{"formula": "cubic aluminium nitride", "sg": "F-43m", "xc": "HSE06@PBE", "calculated electronic band gap [eV]": 4.6, "measured": "band gap 5.34 eV (zincblende)"}
{"formula": "CsCl-type TiRu", "xc": "DFT (PBE)", "bulk elastic modulus [GPa]": 218}
{"formula": "TiTaCo8Cu2", "sg": "R3m", "xc": "MACE-MPA-0 (machine-learned potential)", "volume [Å^3/atom]": 12}
{"formula": "RbNaO", "sg": "P4/nmm", "case": "at 6 GPa", "xc": "HSE06@PBE", "calculated electronic band gap [eV]": 3.1}